First-principles data

* (11-20) Al<sub>5</sub>PAs<sub>4</sub> surface in R3m, 6.0-Å-thick slab: PET-OMat-S (machine-learned potential) specific surface energy 0.77 J/m^2
* cobalt zirconium silicide Co<sub>2</sub>ZrSi<sub>2</sub> in I4/mmm, (100) facet, 7.4-Å-thick slab: optB86b-vdW (remark: doubtful: it includes the strain energy of another functional's geometry) specific surface energy 2.91 J/m^2
* titanium niobium silicide TiNbSi<sub>4</sub> in F222, (110) facet, 4.1-Å-thick slab: PBE (remark: doubtful: it includes the strain energy of another functional's geometry) specific surface energy 1.98 J/m^2
* lanthanum antimonide La<sub>2</sub>Sb in I4/mmm, (100) facet, 9.3-Å-thick slab: PET-MAD-S 1.6 (machine-learned potential) specific surface energy 0.83 J/m^2
* cobalt nickel silicide CoNi<sub>2</sub>Si<sub>6</sub> in I4/mmm, (100) facet, 7.6-Å-thick slab: PBE specific surface energy 1.36 J/m^2
* Al2PSb in P3m1, (11-20) surface, 8.2 Å film: revPBE (remark: doubtful: it includes the strain energy of another functional's geometry) specific surface energy 0.37 J/m^2
* (100) TlBiSSe surface in C2/m, 7.5-Å-thick slab: SevenNet-l3i5 (machine-learned potential) specific surface energy 0.15 J/m^2
* (11-20) zirconium nitride surface in P6<sub>3</sub>/mmc, 11.1-Å-thick slab: r2SCAN (remark: doubtful: it includes the strain energy of another functional's geometry) specific surface energy 2.63 J/m^2
* (001) fcc zirconium surface, 6.7-Å-thick slab: WC (remark: doubtful: it includes the strain energy of another functional's geometry) specific surface energy 1.56 J/m^2; vs measured: Zr (α (hcp), P63/mmc): mean surface energy = 1.9 J/m²
* (11-20) PdTeSe surface in P3m1, 7.8-Å-thick slab: rev-vdW-DF2 specific surface energy 0.87 J/m^2
* (010) brookite titanium dioxide surface in Pbca, 13.8-Å-thick slab: PBEsol specific surface energy 1.02 J/m^2; vs measured: TiO2 (brookite, Pbca): mean surface energy = 1 J/m² (calorimetry)
* yttrium iron nickel silicide YFeNiSi<sub>2</sub> in I-4m2, (100) facet, 7.7-Å-thick slab: PET-OMat-S (machine-learned potential) specific surface energy 1.88 J/m^2
* calcium cadmium fluoride CaCdF<sub>4</sub> in Pmmn, (100) facet, 3.9-Å-thick slab: PBEsol+D3 specific surface energy 0.76 J/m^2
* (100) IrSbTe surface in Pca2<sub>1</sub>, 12.8-Å-thick slab: PET-OMAD-S+D3(BJ) (machine-learned potential) specific surface energy 1.71 J/m^2
* (001) anti-rutile dititanium nitride surface, 6.1-Å-thick slab: PBEsol (remark: doubtful: it includes the strain energy of another functional's geometry) specific surface energy 3.06 J/m^2
* (11-20) hexagonal tungsten mononitride surface in P-6m2, 5.7-Å-thick slab: PBEsol (remark: doubtful: it includes the strain energy of another functional's geometry) specific surface energy 2.38 J/m^2
* (100) SnSi<sub>2</sub>CGe<sub>2</sub> surface in Imm2, 5.4-Å-thick slab: PBEsol specific surface energy 0.75 J/m^2
* GeSiO4 in C2221, (110) surface, 5.0 Å film: PBEsol specific surface energy 0.61 J/m^2
* (100) intermetallic Li<sub>2</sub>Sn<sub>5</sub> surface in P4/mbm, 15.3-Å-thick slab: PET-MAD-S 1.6 (machine-learned potential) specific surface energy 0.48 J/m^2
* (11-20) Hg<sub>2</sub>ZnS<sub>2</sub>Se surface in P3m1, 6.2-Å-thick slab: LDA (remark: doubtful: it includes the strain energy of another functional's geometry) specific surface energy 0.41 J/m^2
* (110) zinc-blende ZnSe surface in F-43m, 8.1-Å-thick slab: PBE specific surface energy 0.31 J/m^2; vs measured: surface energy = 0.6 J/m² ((110) face, fracture energy, fracture experiments)
* (100) beta-NaFeO2-type zinc germanium nitride surface, 13.6-Å-thick slab: PBEsol specific surface energy 1.76 J/m^2
* (010) intermetallic MgAl<sub>4</sub> surface in P-1, 9.4-Å-thick slab: EAM (force field) (remark: doubtful) specific surface energy 1.00 J/m^2
* (100) intermetallic AgCuIn<sub>4</sub> surface in I422, 13.5-Å-thick slab: PBEsol specific surface energy 0.69 J/m^2
* cesium rubidium hydride CsRbH<sub>2</sub> in R-3m, (11-20) facet, 6.6-Å-thick slab: PBE specific surface energy 0.23 J/m^2
* MgSiO3 in C2/m, (100) surface, 5.2 Å film: rigid-ion Morse (force field) specific surface energy 1.17 J/m^2
* (110) intermetallic Mn<sub>2</sub>CoNi surface in P4/mmm, 6.1-Å-thick slab: MEAM (force field) specific surface energy 1.49 J/m^2
* Ti2SiGe in C2/m, (010) surface, 7.3 Å film: LDA (remark: doubtful: it includes the strain energy of another functional's geometry) specific surface energy 2.00 J/m^2
* (010) CoNiGeSi surface in P2<sub>1</sub>/m, 6.5-Å-thick slab: LDA (remark: doubtful: it includes the strain energy of another functional's geometry) specific surface energy 2.21 J/m^2
* titanium vanadium oxide TiVO<sub>4</sub> in Cmmm, (010) facet, 6.6-Å-thick slab: PBE specific surface energy 0.16 J/m^2
* (11-20) Al<sub>5</sub>As<sub>4</sub>Sb surface in R3m, 4.1-Å-thick slab: PBEsol specific surface energy 0.61 J/m^2
* Ni2MnFe in P4/mmm, (110) surface, 7.4 Å film: WC (remark: doubtful: it includes the strain energy of another functional's geometry) specific surface energy 2.33 J/m^2